Computed values

CsSnSb [P63mc]
functional: SCAN+rVV10
remark: doubtful: it includes the strain energy of another functional's geometry
heat of formation: -0.40 eV atom⁻¹

tetragonal SrCa8Mg4 [#139]
functional: optB88-vdW
remark: doubtful: it includes the strain energy of another functional's geometry
heat of formation: -0.03 eV atom⁻¹

PdTl2Cl6 [Fm-3m]
functional: MACE-MPA-0 (machine-learned potential)
heat of formation: -0.86 eV atom⁻¹

SrPO3F [P21/c]
functional: GGA-PBEsol
heat of formation: -2.94 eV atom⁻¹

monoclinic Lu2PdPtSi2 [#7]
functional: GGA-PBEsol
remark: doubtful: it relaxed to a cell whose proportions differ from the given one's by over 8%
heat of formation: -1.01 eV atom⁻¹

monoclinic Ga2Al3BSb6 [#8]
functional: GGA-PBEsol
heat of formation: 0.03 eV atom⁻¹

monoclinic AgNi3In [#12]
functional: TM
remark: doubtful: it includes the strain energy of another functional's geometry
heat of formation: 0.06 eV atom⁻¹

orthorhombic SnPbCd8Se2Te8 [#65]
functional: PET-MAD-S 1.6 (machine-learned potential)
heat of formation: -0.45 eV atom⁻¹